First-principles data

Task: estimate the HSE06 hybrid DFT result for chalcopyrite AgGaSe₂.
Answer: lattice constant a 6.028 Å, lattice constant c 11.07 Å, density 5.543 g/cm³, mean distance to the nearest neighbour 2.486 Å, shortest distance from Ag to its first shell of neighbours 2.666 Å and longest distance from Ag to its first shell of neighbours 2.666 Å
Experiment gives it a = 5.96 Å and a density of 5.76 g/cm³.

Q: What does HSE06 hybrid DFT give for Hf2TaSn (Cmcm)?
A: The volume is 20.5 Å³ per atom.